{"formula": "interstitial hydrogen in amorphous indium–gallium–tin–zinc oxide, In:Ga:Sn:Zn = 2:1:1:2", "case": "averaged across sites, E_F at the CBM, relative to half the H₂ energy", "xc": "HISS", "remark": "a learned potential made the glass; not checked against measurements; some of its traps are shallow in r2SCAN, and may ionise in a larger cell", "defect formation energy, q = -1 [eV]": 0.49}
{"formula": "BP", "sg": "F-43m", "case": "Ca on B's site at the coherent twin boundary on (111), a rotation twin, charge -1", "xc": "r²SCAN (VASP)", "closest calcium–phosphorus contact at the position nearest the plane of the fault [Å]": 2.428, "distance of the Ca atom from its nominal position when occupying the site nearest the fault plane [Å]": 0.63, "shortest Ca–P bond length far from the fault [Å]": 2.436, "off-center displacement of Ca far from the fault [Å]": 0.68}
{"formula": "bare monoclinic ZrO₂(1̄11) substrate", "case": "ordered monolayer of the thiol C11H25NS (R-SH → RS* + H*, R = 11-aminoundecyl, H* on a surface anion), surface density 4.51 molecules per nm², 2 in each cell", "xc": "optB88-vdW on rev-vdW-DF2 geometries", "remark": "not checked against measurements; protons moved, so the layer isn't quite the equation's product", "ΔE_rxn per molecule (vs uncoated surface + gas, negative if favourable) [eV]": -2.52}
{"formula": "amorphous Ga-Zn oxide (Ga:Zn = 2:1)", "case": "O atom (bonded to 1 Ga and 3 Zn; 2.80 Å from the defect) at interstitial H (charge -1; as H on metal; nearest metals Ga at 1.5 Å, Ga at 2.6 Å, Ga at 2.8 Å, Ga at 3.1 Å and Zn at 3.1 Å)", "xc": "HSE06 on r²SCAN geometries", "remark": "such values missed their lab check; a learned potential made the glass; usually not the lowest form at this charge; includes a lasting rearrangement of the glass", "¹⁷O NMR quadrupolar coupling parameter C_Q [MHz]": 2.53}
{"formula": "the reaction N2H4* → NH2NH* + H* on Ir(111) precovered with 7.8 Cl per nm²", "case": "1.03 nm² cell", "xc": "r²SCAN+rVV10//rev-vdW-DF2", "remark": "the same calculation in rev-vdW-DF2 missed its lab check on clean surfaces' barriers; the barrier may be too high, as the path starts above the reactants' lowest state; the layer rearranges into a higher form than its reference, and a lower one may exist; the search may have missed a lower arrangement of the layer", "E_TS − E(separately adsorbed products) [eV]": 0.88, "change in transition-state energy from the clean surface, with both energies relative to the gas [eV]": 0.60}
{"formula": "gaseous Sb(OH)", "case": "name: hydroxoantimony", "xc": "binary-encounter-Bethe (BEB) theory on G0W0 levels//ωB97X-D3(BJ)", "remark": "not checked against measurements", "electron-impact TICS at 70 eV [Å²]": 6.85, "electron-impact TICS at 100 eV [Å²]": 6.46, "electron-impact TICS at 200 eV [Å²]": 4.95, "electron-impact TICS at 500 eV [Å²]": 2.84, "electron-impact TICS at 1000 eV [Å²]": 1.70}
{"formula": "the reaction 1/2 [Cu(Me-amd)]2(g) → Cu(s) + 1/2 HMe-amd(g) + 1/2 CH3CHNCH3(g) + 1/2 HCN(g)", "case": "HMe-amd: N,N'-dimethylacetamidine, Me-amd: N,N'-dimethylacetamidinate", "xc": "RPBE//rev-vdW-DF2", "remark": "this method missed its lab check, putting depositions too far uphill", "electronic energy of reaction [eV]": 0.15, "Δ_rG at 200 °C, p_i = 1 bar for every gas [eV]": -0.77, "Δ_rG at 300 °C, p_i = 1 bar for every gas [eV]": -0.94, "Δ_rG at 400 °C, p_i = 1 bar for every gas [eV]": -1.11}
{"formula": "ordered Hf₀.₅Zr₀.₅O₂", "sg": "Pc, #7", "case": "carbon–carbon complex (CO–CO), ordered phase of the alloy, minimum-energy defect configuration at each q", "xc": "DD-r²SCAN", "remark": "not checked against measurements", "V_rel (q = 0) [Å^3]": 7.4, "dE_f/dε for biaxial strain in the (001) plane, tension positive, q = 0 [meV/%]": -374, "∂E_form/∂ε for [100] uniaxial loading with free lateral relaxation, tensile strain positive, charge 0 [meV/%]": -138}
{"formula": "SiHBr₂* → SiHBr* + Br* on the Mo/Si-terminated (110) surface of tetragonal MoSi₂", "xc": "RPBE//rev-vdW-DF2", "remark": "the saddle has no imaginary mode on a rigid slab; the saddle is mainly another motion than the bond's breaking", "activation energy (E_a) relative to the adsorbed reactant state [eV]": 0.26}
{"formula": "cubic rocksalt (B1) GaN with calcium and niobium substituting 25% and 12.5% of the cations, respectively", "case": "zero external stress, random alloy modelled by one Ga₃₀Ca₁₂Nb₆N₄₈ SQS", "xc": "PBEsol", "remark": "not checked against measurements", "a lattice parameter [Å]": 4.514}
{"formula": "SiH2(NEt2)2 adsorbed on Si(100)-(2×1), with one NH2 and one H on each dimer, and every NH2 on the same side of the row", "case": "molecularly adsorbed at 0.42 per nm²", "xc": "ωB97M-V//r²SCAN+rVV10", "remark": "not checked against measurements", "adsorption energy, negative when adsorption is favourable [eV]": -0.76}
{"formula": "free-standing (111) slab of polar orthorhombic (Pca21) HfO₂ with 6 cation layers", "case": "P ∥ c, 1 × (OH⁻ at +P, H⁺ at −P), 2 Al_Hf + 1 V_O per 45 Å² cell, dopants mid-film", "xc": "r²SCAN+rVV10", "remark": "not checked against measurements; the doped film is only metastable; sensitive to the arrangement of H; its sign can depend on which middle layer the dopants took", "ΔE_vac(doped) − ΔE_vac(undoped) with ΔE_vac taken as positive minus negative polar face [eV]": 0.15}
{"formula": "Ni_Ru defect at the Σ9 (221)[11̄0] symmetric tilt GB in CsCl-type RuAl", "case": "3.75 solute atoms/nm²", "xc": "LAK + Landauer transport", "remark": "the same calculation in r2SCAN missed its lab check on pure metals' clean boundaries; the solute hardly binds there; the solute's site lies off the boundary plane; may not be converged", "change in specific resistance relative to the clean grain boundary [fΩ m²]": 0.423, "areal resistance [fΩ m²]": 1.32, "1 − T̄ (T̄ = mean electron transmission probability) [%]": 64.6, "area-normalized Landauer conductance [×10¹⁵ S/m²]": 0.4878}
{"formula": "α-cristobalite SiO2(101) with 2.4 OSiMe3 and 2.4 OH per nm²", "case": "C atom (in a molecule with no bond to the surface; bonded to 2 H, O and C; one of 4 alike) of intact adsorbed Si(OEt)4, coverage 0.61 per nm²", "xc": "HSE06 ΔSCF on r²SCAN+rVV10 geometries", "remark": "not checked against measurements; one of several forms of this termination", "C 1s binding energy shift relative to the C bonded to 2 H, O and C in Si(OEt)4 vapor [eV]": -0.64}
{"formula": "beta-Ga₂O₃", "sg": "C2/m, #12", "case": "sulfur–carbon complex (SO–CO), charge +1, spin 1/2, on the O site with 3 Ga at a mean 1.91 Å and the O site with 3 Ga at a mean 1.91 Å, about C1 symmetry, nucleus: Ga with 5 O at 1.92 to 2.03 Å, 4.29 Å from the atom with the most spin", "xc": "HSE06", "remark": "this charge is never the stable one; the isotropic part lacks core polarization", "isotropic hf interaction constant a of ⁶⁹Ga [MHz]": 22.2, "axial hyperfine coupling constant b of ⁶⁹Ga (with A∥ = a + 2b) [MHz]": 3.30}
{"formula": "SiHCl₃ + GeH₂ → GeH₃SiCl₃ (insertion, gas phase)", "xc": "ωB97X-D3(BJ)", "Si Hirshfeld charge (product) [e]": 0.26, "Ge Hirshfeld charge (product) [e]": 0.19}
{"formula": "In-Ga-Zn oxide (amorphous, 2:3:1 metal atomic ratio)", "case": "O atom (bonded to 2 In and 2 Ga; 3.27 Å from the defect) at an O vacancy (charge 0; the missing O was bonded to 2 In and 2 Ga; nearest metals Ga at 1.6 Å, In at 1.8 Å, In at 2.5 Å, Ga at 2.8 Å and Zn at 2.9 Å)", "xc": "r2SCAN", "remark": "not checked against measurements; a learned potential made the glass; with the core hole its sign may differ", "initial-state oxygen 1s core-electron binding energy minus its mean value in the film without defects [eV]": 0.39, "O 1s BE shift (initial state only, same atom, defective minus pristine) [eV]": 0.28}
{"formula": "hydroxylated monoclinic HfO₂(1̄11) with terminal and bridging OH densities of 2.3 and 2.3 nm⁻² respectively", "case": "band of the Hf-O stretch of OH bonded to Hf (one mode per cell) at the reacting site after the step O-H* + O-Hf(OH)3* → (O)2Hf(OH)2* + H2O (earlier: HfCl4 binds at O-H and loses Cl as HCl, then H2O replaces the grafted group's Cl with OH, releasing HCl (three times)), lateral cell size 1.3 nm²", "xc": "PBEsol", "remark": "the product may have lower forms", "mean bond distance of the stretching bonds [Å]": 1.934}
{"formula": "ZrSi₂ by thermal ALD from ZrBr₄ (first pulse) and Si₂H₆ (second pulse) on the Si-terminated ZrSi₂(021) surface (axes c < a < b)", "case": "doses: 10 Pa for 2 s then 100 Pa for 10 s, with 5 s purges", "xc": "a mean-field microkinetic model on rev-vdW-DF2 (worse than guessing on published processes)", "remark": "this model missed its lab check; some by-products' volatility is assumed; no growth of ZrSi2; that may be false, as this functional puts deposition too far uphill", "net Si loading per cycle at T = 100 °C [atoms/nm²]": 0.00, "net Zr loading per cycle at T = 100 °C [atoms/nm²]": 0.00, "net Si loading per cycle at T = 200 °C [atoms/nm²]": 0.011, "net Zr loading per cycle at T = 200 °C [atoms/nm²]": 0.0055, "net Si loading per cycle at T = 300 °C [atoms/nm²]": 0.16, "net Zr loading per cycle at T = 300 °C [atoms/nm²]": 0.080}
{"formula": "hexagonal La₂O₃", "case": "hydrogen–yttrium complex (Hᵢ–Y_La), charge 0, spin 1/2, about Cs symmetry, nucleus: O with 4 La at 2.36 to 2.43 Å and 1 H at 2.46 Å, 2.46 Å from the atom with the most spin, mean of 2 alike", "xc": "r²SCAN on HSE06 geometries", "remark": "this charge is never the stable one", "C_Q(¹⁷O) [MHz]": -0.47, "spin-up minus spin-down electron count in the atom's Voronoi cell [electrons]": 0.062}
{"formula": "3C-SiC (F-43m) with Ti on 1.56% of the Si sites (7.6×10²⁰ cm⁻³)", "case": "periodic array of neutral dopants, at the undoped r2SCAN lattice, no spin-orbit coupling", "xc": "r2SCAN", "remark": "not checked against measurements", "change in VBM energy due to doping, with the host atom cores as reference [eV]": -0.045, "unfolded spectral weight of the valence band maximum [%]": 98, "Ti character of the VBM [%]": 1.0, "doping-induced conduction band edge shift (aligned at the host cores) [eV]": 0.006, "CBM spectral weight [%]": 95, "CBM weight on Ti [%]": 3.5}
{"formula": "HfO₂ + 6.25 at.% Ba + 12.5 at.% Ta (cation basis), orthorhombic Pbca, antipolar", "case": "zero external stress, random alloy modelled by one Hf₂₆Ta₄Ba₂O₆₄ SQS", "xc": "r²SCAN+rVV10", "volume per cation site [Å^3]": 33.56}
{"formula": "Ta", "sg": "Im3̄m, #229", "case": "randomly distributed Ni_Ta substitutional defects, concentration of 12.0 per 100 host sites, no thermal vibrations, isotropic average", "xc": "LDA + Kubo-Greenwood on PBEsol geometries", "residual resistivity ρ_0 [micro-ohm cm]": 47.9, "specific residual resistivity of the defects ρ_0/c [μΩ cm per % of sites]": 4.0}
{"formula": "the reaction Al(CH3)2(Cp)* → Al(CH3)2* + (Cp)* on Al-terminated NiAl(100)", "xc": "harmonic transition-state theory on rev-vdW-DF2", "remark": "this method missed its lab check on barriers; no saddle was found on the path", "log10 k_b (s⁻¹ per site, unit coverages) at 300 °C": 6.8, "log₁₀ of the surface reaction probability per collision from the gas phase at 300 °C": 0.0}